ilmenite CdSnO3 (R-3), Y substituting for Sn, 1 in 8; HSE06; calculated widest gap near the Fermi level 2.467 eV; calculated gap between filled and empty levels 0.000 eV; net spin moment of the cell 1 μB; largest spin moment on one atom 0.147 μB; vs lab value: undoped CdSnO3 (ilmenite, R-3): band gap 3.07 eV
Al2Pd (Fm-3m, cubic), Cd substitutional on Pd, 1 in 16; HSE06 (remark: doubtful); density of states within about 0.4 eV of the Fermi level 0.271 states/eV per atom
KAs2 (C2/m, monoclinic), (110) facet, 13.7 Å film; r2SCAN; ionization energy 3.99 eV
Al4Ga4AsSb7 (Cm, monoclinic); HSE06; calculated widest gap near the Fermi level 1.069 eV; calculated gap between filled and empty levels 1.069 eV
Ir3Fe (Pm-3m, cubic), Cd substitutional on Fe, 1 in 8; r2SCAN (remark: doubtful); net spin moment of the cell 25.33 μB
AuNb4 (C2/m, monoclinic), (001) facet, 5.4 Å film; r2SCAN; density of states within about 0.2 eV of the Fermi level 1.032 states/eV per atom
Ga3NiRh2 (P4/mmm, tetragonal), (101) facet, 11.3 Å film; SG4; density of states within about 0.2 eV of the Fermi level 0.621 states/eV per atom
Ca4Ag2ZnGa (R-3m), Au substituting for Ag, 1 in 8; r2SCAN; lattice constant a 5.176 Å; lattice constant c 25.46 Å; mean distance from the doped site to its 8 nearest neighbours 3.132 Å; change in volume per atom -0.467 %
Sc6SiS5 (C2/m, monoclinic), Ge substitutional on Si, 1 in 4; r2SCAN; substitution energy -0.26 eV
AuAg3S2 (Ibam, orthorhombic), (010) facet, 6.3 Å film; HSE06; calculated band gap 2.71 eV
Al4AsSb3 (I-42m, tetragonal), neutral vacancy on the Al sublattice (site 2 of 2), 32-atom cell, from the pure elements; PBEsol; formation energy 2.65 eV
FeLiC2O6 (R-3, rhombohedral); LDA+U (remark: not the ground state); largest spin moment on one atom 4.245 μB
Ti4Ni2P3 (Amm2), neutral Ti vacancy (site 2 of 3), 36-atom cell; r2SCAN; mean outward shift of the defect site's first shell of neighbours -0.040 Å; largest shift of a host atom 0.074 Å
W3BaSe3 (P6_3/m, hexagonal); PBEsol; calculated band gap 0.00 eV
PbInTlCaBr6 (R3, rhombohedral); TPSS; volume 37.9 Å³ per atom
θ-aluminum(III) oxide, P substitutional on Al (6-fold site), 1 in 12; DD-RSH-CAM; calculated widest gap near the Fermi level 6.013 eV; calculated gap between filled and empty levels 6.013 eV; vs lab value: undoped Al2O3 (θ, C2/m): band gap 7.4 eV